an isolated Cu adatom on a pseudomorphic Mo monolayer on Ru(0001) was studied in RPBE (remark: the same calculation in r2SCAN+rVV10 missed its lab check on metal adatoms; the added element's arrangement is assumed), where its E_ads (vs. isolated atom, negative = bound) equals -3.074 eV.

Within rev-vdW-DF2, Al(CH3)ClF* → AlClF* + CH3* on Al-terminated RuAl(100) (remark: this method missed its lab check; no saddle, as the path falls straight to the products) is found to have a barrier along the proposed path, relative to the adsorbed reactant of 1.11 eV and an apparent activation energy along the proposed path, relative to the reactant in the gas phase of -1.21 eV.

Within DFT-PBEsol, a substitutional Ti dopant (TiCo) in hcp cobalt [P6_3/mmc, hexagonal] (remark: the same calculation in RPBE missed its lab check) is found to have an Ω_rel of 3.1 Å³, a strain derivative of the formation energy under tensile biaxial strain in the (001) plane of -61 meV/% and a dE_f/dε (uniaxial stress ∥ [100], tensile ε > 0) of -18 meV/%.

Within DFT-HSE06, substitutional Ba on the W site (BaW) in 2H-tungsten diselenide [P6_3/mmc, hexagonal] (with the pure elements as reservoirs) (remark: a hybrid suits this metal reservoir poorly; not checked against measurements) is found to have a ΔH_f (E_F = E_VBM + E_g/2) of 4.97 eV, a ground-state defect charge for E_F − E_V = E_g/2 of -1 e, a defect formation energy at the valence band maximum (q = -1) of 5.73 eV and a defect formation energy at the valence band maximum (q = -2) of 6.77 eV.

Within PBEsol ΔSCF on r2SCAN+rVV10 geometries, an F atom (bonded to Si of the surface; accepting an H bond from O) of reacted NF3 (split into N (on Si) and 3 × F (on Si)) on OH/H-terminated Si(100)-(2×1) (one of each per dimer, all OH on the same side of the dimer row) (coverage 0.85 per nm²) (remark: other products may be lower) is found to have an E_B(F 1s) (adsorbate-free surface E_vac = 0, calibrated to one experimental line) of 689.42 eV.

Within DFT-r2SCAN, an extra Zn atom in amorphous SiO2 with one OH group per six Si (charge +2, mean over cells' lowest sites) (remark: the glass is a bond-switching model) is found to have a Bader effective charge of Zn, positive for electron loss of 1.45 e and a net magnetic moment (spin) of 0 Bohr magnetons.

gaseous GaH2(SiMe3)⁺ (doublet, cation of: dihydrido(trimethylsilyl)gallium) was studied in ωB97X-D3(BJ), where its distance from central Ga to ligand H equals 1.546 angstrom, its Ga-Si internuclear distance equals 2.656 angstrom, its H–Ga–H angle equals 145 ° and its hydrogen–gallium–silicon angle equals 108 °.

heavily doped β-Ga2O3 (C2/m) in which Sn occupies 2.5% of the Ga positions (N_Sn = 9.5×10²⁰ cm⁻³) (periodic array of neutral dopants, site beside 6 O, at the undoped r2SCAN lattice, no spin-orbit coupling) was studied in HSE06 on r2SCAN geometries (remark: not checked against measurements), where its v_doped/v_undoped (band velocity at the Fermi surface, supercell folding corrected) equals 1.02, its Bloch character of the unfolded band at the Fermi energy equals 96 %, its site-projected band weight on Sn (Fermi surface) equals 5.1 % and its contribution of the replaced host atom to the band at the Fermi surface before doping equals 1.3 %.

Within transition-state theory on rev-vdW-DF2//r2SCAN+rVV10, the reaction HfCl4 → HfCl3* + Cl* at a full inhibitor layer of aniline (bound by aniline + OH* → C6H6N* + H2O; 3.8 per nm²) on model Ru native oxide: disordered RuO2 overlayer on Ru(0001), 3.8 OH per nm² (1.57 nm² cell, gas at 10 Pa) (remark: not checked against measurements; from a constrained structure, not a true saddle; its electronic state is in doubt; one patch of a glass that a learned potential made; the top may be a constrained point on the way into the layer; with estimated vibrations) is found to have a log10 of the surface reaction rate constant relative to the adsorbed state, k in s⁻¹, T = 250 °C of 0.0.

Within LAK + Boltzmann transport, D022 Al3Ti(112) with 8.2 O atoms per nm², deposited at random and annealed (mean of 2 samples, 110 Å² surface cell) (remark: the same calculation in r2SCAN missed its lab check on pure metals) is found to have a surface diffuseness 1 − p (0 = fully specular) of 0.938, a current-direction-averaged slope of film resistivity versus inverse thickness per surface, thick-film limit of 23.69 μΩ cm nm, a resistivity size-effect coefficient per surface, Δρ × t, thick-film limit, transport along [11-1] of 29.21 μΩ cm nm and a resistivity size-effect coefficient per surface, Δρ × t, thick-film limit, transport along [1-10] of 18.19 μΩ cm nm.

Within PBEsol on HSE06 geometries, the Al–O complex (Al_Zn–O_i) in monoclinic IGZO [P2/m, monoclinic] (Ga and Zn ordered in rows, charge 0, spin 1/2, about C1 symmetry, nucleus: Ga with 5 O at 1.82 to 2.18 Å, 1.82 Å from the atom with the most spin) (remark: this charge is never the stable one) is found to have a ⁶⁹Ga quadrupole coupling constant of -36.1 MHz and a N↑ − N↓ in the atom's Voronoi cell of -0.003 electrons.

Within r2SCAN+rVV10, the etch step (*Ge)(*GeH)(*Si)SiF + HF(g) → (*Ge)(*GeH)SiF2 + *SiH (HF breaking the Si-Si back bond) on Si0.5Ge0.5(100)-(2×1), with one H on each dimer atom (at the Si that starts bonded to F at 1.61, Si at 2.36, Ge at 2.40 and Ge at 2.46 Å, whose 2.36 Å bond breaks, 1.22 nm² cell) (remark: not checked against measurements; one random arrangement of the alloy) is found to have an E_ads of the reactant (negative if bound) of -0.39 eV and an E(product) − E(separated reactants) of -0.98 eV.

Within harmonic transition-state theory on RPBE//rev-vdW-DF2, the reaction CH3C(CH)CH2* + O* → CH3C(CH)CH* + OH* on the Mo(110) surface is found to have a log10 of the forward rate coefficient in s⁻¹ per surface site at 200 °C, for unit coverages of the reactants of -0.2, a log10 of the forward rate coefficient in s⁻¹ per surface site at 300 °C, for unit coverages of the reactants of 2.1, a log10 of the forward rate coefficient in s⁻¹ per surface site at 400 °C, for unit coverages of the reactants of 3.8 and a common logarithm of the rate constant of the back reaction in s⁻¹ per site, at 300 °C and unit coverages of 7.7.

Co(Me-amd)2 adsorbed on Co/Si-terminated CoSi(100) (Me-amd: N,N'-dimethylacetamidinate) was studied in optB88-vdW//rev-vdW-DF2 (remark: the same calculation in rev-vdW-DF2 missed its lab check on binding energies), where its Gibbs free energy change on adsorption (harmonic) at 200 °C and 10 Pa equals -2.92 eV, its Gibbs free energy change on adsorption (harmonic) at 300 °C and 10 Pa equals -2.53 eV and its Gibbs free energy change on adsorption (harmonic) at 400 °C and 10 Pa equals -2.13 eV.

Within r2SCAN ΔSCF on r2SCAN+rVV10 geometries, a surface Ti atom (bonded to 3 O, and to O and 2 Cl of the adsorbate; 1.1 Å above the adsorbate-free surface's top heavy atom) beside intact adsorbed MoOCl4 on TiN(111) slab capped by a complete O plane in place of the next N plane, with one O–H bond per three capping O atoms (coverage 1.08 per nm²) (remark: its lab check passed, but had no case like this; an idealized termination; a bond of the surface opens; may include a change of magnetic state) is found to have a Ti 2p3/2 CLS relative to the substrate component of 0.12 eV and a core-hole screening contribution to the Ti 2p3/2 BE shift relative to the substrate signal of -0.17 eV.

Within HSE06 on r2SCAN geometries, an O atom (bonded to 2 In and 2 Ga; to 1 In and 2 Ga without the defect; 2.96 Å from the defect) at an O vacancy (charge 0; the missing O was bonded to 3 In; nearest metals In at 1.7 Å, In at 1.9 Å, In at 2.6 Å, Ga at 3.4 Å and Ga at 3.5 Å) in amorphous In-Ga-O with In:Ga = 1:1 (remark: such values missed their lab check; a learned potential made the glass) is found to have an electric quadrupole coupling constant C_Q of the O-17 nucleus of -2.97 MHz.

Within PBEsol on rescaled r2SCAN geometries (VASP), Sb substituting for P at the (111) coherent twin boundary in cubic boron phosphide [F-43m, cubic] (a rotation twin, charge 0, relative to its site in the bulk) (remark: not checked against measurements) is found to have a site energy ΔE in a hexagonal (h) stacking environment, 1.0 Å from the centre of the planar defect towards the cation-terminated face of -0.121 eV and an E_site (cubic stacking, 1.6 Å from the fault midplane toward the anion face) of -0.029 eV.

Within ωB97M-V//ωB97X-D3(BJ), gaseous SbOBr2 (name: dibromooxoantimony) (remark: not a one-electron transition, so may not be a spectrum's first strong band) is found to have an O 2p weight in the hole orbital created by vertical ionization of 91 %, a Br 4p weight in the hole orbital created by vertical ionization of 7 % and a root-mean-square radius of the orbital emptied on vertical ionisation of 1.2 angstrom.

The reaction O-H* + Hf(OiPr)4 → O-Hf(OiPr)3* + iPrOH (Hf(OiPr)4 = tetraisopropoxohafnium) on OH-terminated a-WO3 (4.1 OH/nm²) as a model for tungsten native oxide (1.46 nm² cell, gas at 10 Pa) was studied in transition-state theory on optB88-vdW//r2SCAN+rVV10 (remark: r2SCAN+rVV10 missed its lab check on sticking probabilities; an upper limit; no saddle was found; one patch of a glass that a learned potential made), where its log10 of the reactive sticking coefficient at 250 °C equals 0.0.

ZrO2:Ce (Pca2₁, Ce on 6.25% of cation sites) ((111) film at -3% biaxial strain, one quasi-random Zr30Ce2O64 cell) was studied in DFT (LDA) (remark: not checked against measurements), where its mean static relative permittivity at constant strain equals 26.1, its out-of-plane static dielectric constant at fixed strain equals 26.9, its tr(ε_∞)/3 equals 5.66, its static relative permittivity ε_r along the long axis a at constant strain equals 21.1, its constant-strain static dielectric constant, b-axis component equals 26.1 and its static relative permittivity ε_r along the polar c-axis at constant strain equals 31.2.

Within r2SCAN ΔSCF on r2SCAN+rVV10 geometries, an O atom (bonded to H and C, and to Hf of the surface; donating an H bond to O) of intact adsorbed MeOH on bare monoclinic HfO2(-111) (coverage 0.76 per nm²) (remark: its lab check passed, but had no case like this) is found to have an E_B(O 1s) (adsorbate-free surface E_vac = 0, calibrated to one experimental line) of 537.89 eV, an O 1s CLS relative to the substrate component of 2.40 eV, an O 1s XPS shift due to initial-state effects, measured from the substrate's own peak of 1.11 eV and a core-hole screening contribution to the O 1s BE shift relative to the substrate signal of 1.29 eV.

a-InGaZnO (In:Ga:Zn = 5:1:6) with one O atom replaced by Cl (charge +1, as a chloride ion, with Cl bonded to Zn at 2.33 Å, Zn at 2.37 Å, Zn at 2.48 Å) was studied in DFT-r2SCAN (remark: a learned potential made the glass), where its maximum harmonic wavenumber ν̃_max of the defect atoms, host held fixed equals 300 1/cm and its QTAIM charge of that Cl atom equals -0.66 e.

Within HSE06 on r2SCAN geometries, β-Ga2O3 (C2/m) with W on 4.17% of the Ga sites (1.6×10²¹ cm⁻³) (periodic array of neutral dopants, site beside 6 O, at the undoped r2SCAN lattice, site symmetry m, no spin-orbit coupling) (remark: this method missed its lab check; other states lie between the host-like edges) is found to have a calculated doped-minus-undoped band gap difference using the host-like band edges of 0.150 eV.

the gas-phase dissociative ionization e⁻ + Hf(NMe2)(OEt) → Hf(NMe2)⁺ + OEt + 2 e⁻ was studied in r2SCAN-D4//ωB97X-D3(BJ) (remark: not checked against measurements; a structure keeps a stray imaginary mode), where its E_th (thermochemical, 0 K) equals 10.73 eV.

Within DFT-r2SCAN, N on O's site in a stack of orthorhombic Hf0.5Zr0.5O2 between TiN(111) electrodes (1.1 Å from the electrode's outer plane at interface 1, at a site bonded to 3 Ti + 1 Zr, 6.3×10¹³ per cm²) (remark: one site in one model; the oxide holds a little charge at the Fermi level; only its sign was checked against measurements) is found to have a ΔΦ_B,n (> 0 when the effective work function increases) of -0.01 eV.

A Ta interstitial defect (Ta_i) in 2H-molybdenum diselenide was studied in r2SCAN+rVV10 with HSE06 band edges (remark: a lower state may be missing; unreliable, as a larger cell changes the relaxation energy greatly), where its Franck–Condon relaxation energy on hole trapping by the -1 charge state equals 0.19 eV.

The reaction MoCl5 → MoCl4* + Cl* at a full inhibitor layer of butanethiol (bound by BuSH → C4H9S* + H*; 0.7 per nm²) on dried amorphous SiO2, with strained, exposed Si and 1.4 free OH per nm² (1.45 nm² cell) was studied in HSE06-D3(BJ)//r2SCAN+rVV10 (remark: not checked against measurements; one patch of a glass that a learned potential made; the slab has a lower form), where its transition-state energy referenced to the reactants at infinite separation equals -0.01 eV, its E_a from the adsorbed state equals 1.04 eV and its reaction energy to the adsorbed products, relative to the separated reactants equals -1.54 eV.

Within ωB97M-V without VV10//ωB97X-D3(BJ), gaseous Rh(PF3) (name: (trifluorophosphine)rhodium) (remark: not checked against measurements) is found to have a static electronic polarizability (α_xx + α_yy + α_zz)/3 of 8.91 Å³.

Within DD-RSH-CAM, substitutional Cd on the Si site (CdSi) in α-silicon nitride (on the 6c site with 4 N neighbours at a mean 1.73 Å) (remark: this charge state isn't settled) is found to have a shortest Cd–N bond length, q = +1 of 2.07 angstrom, a displacement of Cd from the lattice site in charge state +1 of 0.04 angstrom, a shortest Cd–N bond length, q = 0 of 2.04 angstrom, a displacement of Cd from the lattice site in charge state 0 of 0.04 angstrom, a shortest Cd–N bond length, q = -1 of 2.05 angstrom and a displacement of Cd from the lattice site in charge state -1 of 0.07 angstrom.

tetragonal ZrPd2 [I4/mmm, tetragonal] (r2SCAN structure) was studied in DFT-r2SCAN (remark: the lattice has imaginary phonons at 295 K in one or more functionals), where its G/A (ballistic) across (001) equals 0.442 ×10¹⁵ S/m², its G/A (ballistic) across (100) equals 0.672 ×10¹⁵ S/m², its G/A (ballistic) across (110) equals 0.670 ×10¹⁵ S/m², its G/A (ballistic) across (101) equals 0.639 ×10¹⁵ S/m² and its G/A (ballistic) across (111) equals 0.656 ×10¹⁵ S/m².

a single gas-phase pair of neutral Li and Mn atoms (lowest electronic state found, spin-unrestricted) was studied in scalar-relativistic r2SCAN (remark: spin-contaminated, so the true ground state's may differ), where its number of spin-up minus spin-down electrons with the atoms 0.45 Å apart equals 0.00, its number of spin-up minus spin-down electrons with the atoms 0.5 Å apart equals 0.00, its number of spin-up minus spin-down electrons with the atoms 0.6 Å apart equals 0.00, its number of spin-up minus spin-down electrons with the atoms 0.7 Å apart equals 0.00, its number of spin-up minus spin-down electrons with the atoms 0.8 Å apart equals 0.00 and its number of spin-up minus spin-down electrons with the atoms 0.9 Å apart equals 0.00.

CHF3 adsorbed on the bare (110) facet of W (coverage 0.88 per nm², intact) was studied in r2SCAN+rVV10, where its E_def,surf equals 0.01 eV, its E_def(adsorbate) equals 0.01 eV, its interaction term of the adsorption energy, with adsorbate and surface in their deformed geometries equals -0.28 eV, its nonlocal dispersion contribution to the adsorption energy equals -0.20 eV, its ZPE change on adsorption equals 0.01 eV and its maximum harmonic frequency of the adsorbate equals 3094 1/cm.